Calculated properties

adsorbate-free Cu(111), surface Cu atom (bonded to 9 Cu, and to Zr of the adsorbate; 0.3 Å below the adsorbate-free surface's top heavy atom) beside intact adsorbed ZrI4, θ = 1.14 nm⁻²
functional: r2SCAN ΔSCF on r2SCAN+rVV10 geometries
remark: its lab check passed, but had no case like this
Cu 2p3/2 BE (vs. EF, one-point calibration to experiment): 933.32 eV
ΔBE(Cu 2p3/2) vs. the substrate peak: 0.52 eV
initial-state contribution to the substrate-referenced copper 2p3/2 binding-energy shift: 0.90 eV
Cu 2p3/2 final-state shift vs. the substrate line: -0.38 eV